Simulation summary

gaseous Al(CH3)Cl2, 10 Pa in N2 carrier gas at 100 Pa; unimolecular rate theory on ωB97M-V//PBE0-D3(BJ) (remark: this method missed its lab check on main-group rates); upper bound on the total one-step unimolecular decomposition rate constant, as log10(k/s⁻¹), at 100 °C: -32.6
gaseous CH2CCHNCH2, 10 Pa in N2 carrier gas at 100 Pa; unimolecular rate theory on ωB97M-V//PBE0-D3(BJ) (remark: this method missed its lab check on main-group rates; faster routes may be missing); upper bound on the total one-step unimolecular decomposition rate constant, as log10(k/s⁻¹), at 100 °C: -18.8; upper bound on the total one-step unimolecular decomposition rate constant, as log10(k/s⁻¹), at 200 °C: -11.1; upper bound on the total one-step unimolecular decomposition rate constant, as log10(k/s⁻¹), at 300 °C: -6.3; upper bound on the total one-step unimolecular decomposition rate constant, as log10(k/s⁻¹), at 400 °C: -3.0; lower-limit temperature for total one-step unimolecular decomposition at 0.01 s⁻¹: 445 °C